{"formula": "amorphous InGaZnO4 (cooled at 270 K/ps)", "case": "Zn atom (bonded to 4 O and 1 H; to 5 O without the defect; 1.80 Å from the defect) at an O vacancy holding one H (charge +1; as H on metal; the missing O was bonded to 2 In, 1 Ga and 1 Zn; nearest metals In at 2.0 Å, Zn at 2.2 Å, In at 2.8 Å, Ga at 3.3 Å and Ga at 3.5 Å)", "xc": "r²SCAN", "remark": "not checked against measurements; a learned potential made the glass; includes a lasting rearrangement of the glass; without the cell's charged background, about 0.2 eV higher per unit of positive charge; with the core hole its sign may differ", "initial-state Zn 1s binding-energy shift (relative to its element's mean in the defect-free film) [eV]": 0.74, "initial-state Zn 1s binding-energy shift (relative to the same atom without the defect) [eV]": 0.33}